formula; space group; system; functional; result
ReZrN3(011) surface; Cmcm; -; r²SCAN; surface formation energy 1.28 J/m2
V6Sr4Ba6O25; P1; -; r²SCAN; "shear modulus of elasticity 29 GPa; Young's modulus of elasticity 73 GPa"
BaIrTe3; Pnma; neutral Ba vacancy, Ba-rich; r²SCAN; E_f 4.36 eV
TiPb2GeO6; Fm-3m; -; r²SCAN; "ρ_calc 8.93 g cm⁻³; energy relative to competing phases 71 meV per atom; cohesive energy of the solid 5.15 eV/atom"